Within r2SCAN+rVV10, the reaction Ti-O + CH3OH → Ti-OCH3 + H-O of one molecule with one Ti-O bond in a-TiO2 (one typical site with d(Ti–O) = 1.96 Å, CN(attacked Ti) = 6 O, CN(leaving O) = 3 Ti, ∠Ti–O–Ti = 99° and 102° to this bond, evaluated in the reactant complex) (remark: a learned potential made the glass; other bonds change too) is found to have a separation between the Ti under attack and the departing O of 1.92 angstrom, a distance from the molecule-derived O to the attacked Ti site of 4.41 angstrom, a distance between the O of the molecule and the transferred H of 0.98 angstrom and a r(leaving O···transferred H) of 4.16 angstrom.